We ran PBE+D4 on the (001) surface of InGaBi2 in P-4m2 (4.7 Å film) (remark: doubtful: the k-mesh, or the interpolation on it, may be too coarse) and found that its work function is 4.45 eV. When the (001) VTa2C3 surface in Immm, No. 71 (9.2 Å thick film) is calculated with PBE, the work function is 3.95 eV.